Calculated properties

Boltzmann equation in PBEsol run on zinc-blende BeSe, temperature: 300 finished: average lattice thermal conductivity at 300 K from the Boltzmann transport equation (PBEsol) = 110.18 W m-1 K-1, lowest directional κ_L at 300 K from the PBEsol phonon Boltzmann transport equation = 110.18 W m-1 K-1, κ_L,max/κ_L,min at 300 K from the PBEsol phonon BTE = 1.00, phonon ⟨Γ/ω⟩ at 300 K (PBEsol, BTE) = 0.15 %, κ_C/(κ_P + κ_C) at T = 300 K (PBEsol phonon BTE) = 0.33 %
Boltzmann equation in PBEsol run on AgZn2InSe4 [I-42m], temperature: 300 finished: average lattice thermal conductivity at 300 K from the Boltzmann transport equation (PBEsol) = 3.02 W m-1 K-1, lowest directional κ_L at 300 K from the PBEsol phonon Boltzmann transport equation = 2.92 W m-1 K-1, κ_L,max/κ_L,min at 300 K from the PBEsol phonon BTE = 1.05, phonon ⟨Γ/ω⟩ at 300 K (PBEsol, BTE) = 2.62 %, κ_C/(κ_P + κ_C) at T = 300 K (PBEsol phonon BTE) = 3.63 %
Boltzmann equation in PBEsol run on spinel Ni2GeO4, temperature: 300 (remark: without scattering by spins) finished: average lattice thermal conductivity at 300 K from the Boltzmann transport equation (PBEsol) = 31.27 W m-1 K-1, lowest directional κ_L at 300 K from the PBEsol phonon Boltzmann transport equation = 31.27 W m-1 K-1, κ_L,max/κ_L,min at 300 K from the PBEsol phonon BTE = 1.00
Boltzmann equation in PBEsol run on MgHgTe2 [I-42d], temperature: 300 finished: average lattice thermal conductivity at 300 K from the Boltzmann transport equation (PBEsol) = 0.89 W m-1 K-1, lowest directional κ_L at 300 K from the PBEsol phonon Boltzmann transport equation = 0.88 W m-1 K-1, κ_L,max/κ_L,min at 300 K from the PBEsol phonon BTE = 1.05, phonon ⟨Γ/ω⟩ at 300 K (PBEsol, BTE) = 4.01 %, κ_C/(κ_P + κ_C) at T = 300 K (PBEsol phonon BTE) = 8.88 %